DFT results

formula, case, functional, O 2p character of the vertically ionized orbital [%], C 2p character of the vertically ionized orbital [%], H 1s character of the vertically ionized orbital [%], Si 3p character of the vertically ionized orbital [%], r_rms of the orbital vacated on vertical ionisation [Å]
gaseous Zr(OMe)3(OSiMe3), name: trimethoxo(trimethylsiloxo)zirconium, ωB97M-V//ωB97X-D3(BJ), 44, 40, 6, 4, 2.4